Calculated properties

When an O vacancy near the interface of orthorhombic HfO2(100) on amorphous Al2O3 (1.0 Å into the amorphous Al2O3 from interface 2, at a site bonded to 2 Al + 1 Hf, Fermi level at the VBM of orthorhombic HfO2, against O2 molecules) is calculated with r2SCAN (remark: one site in one model; a lower structure may be missing; not checked against measurements), the formation energy (charge +2) is 1.04 eV.
We ran BEEF-vdW on rev-vdW-DF2 geometries on an ordered monolayer of the carboxylic acid C13H10O2 (R-COOH → RCOO* + ½ H2, R = biphenyl-4-yl) on clean Ni(111) single-crystal surface (remark: not checked against measurements; a small difference, which magnifies errors) and found that its reaction energy per added molecule (on going from 3.21 to 3.85 per nm², negative if favourable) is -1.7 eV and its reaction energy per added molecule (on going from 3.85 to 4.81 per nm², negative if favourable) is -0.5 eV.